Simulation summary

Mn3V3O10 in P-1; r2SCAN+U (remark: the magnetic order is undecided); highest magnetic moment on any atom: 4.10 μB; μ_0M_s: 0.00 T; E(lowest non-FM order) − E(FM): -0.9 meV per magnetic atom